Calculated properties

LaYTaNbO8 (space group C2); r2SCAN+rVV10 (remark: doubtful: it includes the strain energy of another functional's geometry); formation energy from the elements: -3.52 eV/atom
SnSi$_2$S$_3$O$_3$ (space group P1, No. 1); DFT-PBE; calculated band gap E$_g$: 1.93 eV
WMoS4 (space group Cm); MACE-MPA-0 (machine-learned potential) (remark: doubtful: it includes the strain energy of another functional's geometry); formation energy from the elements: -0.82 eV/atom
BaMgC2O6 (space group R-3m), (11-20) surface, 7.5 Å film; DFT-PBEsol; IP: 6.46 eV
ZnPd$_2$ (space group Pnma, No. 62); DFT-PBE; volume: 14.8 Å³ per atom
ordered W$_{0.25}$Mo$_{0.75}$ (space group Immm, No. 71), (0 1 0) surface plane, 6.7 Å thick; DFT-PBE; E$_{vac}$ − E$_F$: 4.36 eV
ordered In$_{0.4}$Al$_{0.6}$As (space group I-4m2, No. 119), (1 0 0) surface plane, 6.2 Å thick; DFT-PBEsol; EA: 4.97 eV
Cu$_2$BaPAs (space group I4mm, No. 107), tin substituting for arsenic, site fraction 1/5; DFT-PBEsol; substitution energy: 0.60 eV
PbLi$_4$Se$_2$I$_2$ (space group P4/mmm, No. 123), antimony substituting for selenium, 12.5% Sb doping; DFT-PBEsol; a-axis lattice constant: 4.707 Å; c: 11.20 Å; avg. dopant–NN distance (4 neighbors): 2.671 Å; ΔV/V (per-atom volumes): 1.425 %
VTiO$_4$ (space group P-42$_1$m, No. 113), (1 0 0) surface plane, 6.8 Å thick; WC; magnetic moment per atom: 0.16 μB/atom
ordered ScIn$_{0.5}$Ga$_{0.5}$O$_3$ (space group R3, No. 146), neutral antisite gallium on the indium sublattice, 40-atom supercell; DFT-PBE; average nearest-neighbor outward relaxation at the defect site: -0.119 Å; largest displacement magnitude among host-lattice atoms: 0.192 Å
MoAsF (space group R3m), sheet, 1 layer; hybrid DFT (HSE06); calculated band gap E$_g$: 1.94 eV
ordered In$_{0.25}$Al$_{0.75}$P$_{0.5}$As$_{0.5}$ (space group Pm, No. 6), silicon substituting for phosphorus (next to 3 Al and 1 In), (001) biaxial strain ε = +2.4% ({0001} in hexagonal indices), substitution fraction 1/8; DFT-PBE; a-axis lattice constant: 6.972 Å; b: 4.143 Å; c: 7.171 Å; avg. dopant–NN distance (4 neighbors): 2.516 Å; ΔV/V (per-atom volumes): 0.115 %
tetragonal VLaO$_4$, (1 1 0) surface plane, 10.5 Å thick; r2SCAN+rVV10; IP: 7.42 eV
SnPbCs$_2$I$_5$Br (space group Pmmm, No. 47); revPBE+D3(BJ); conduction-band effective mass: 0.12 m₀
NbTaMgO$_6$ (space group P-42$_1$m, No. 113), (1 0 0) surface plane, 9.5 Å thick; DFT (r2SCAN); IP: 8.30 eV